DFT results

| Compound | Theory | Remark | Reaction energy at infinite separation of the adsorbed species [eV] |
|---|---|---|---|
| elementary step OOH* + * → OH* + O* on Ru(0001) | optB88-vdW//rev-vdW-DF2 | not checked against measurements; a bond is so stretched that an adsorbate may be little more than its pieces | -3.74 |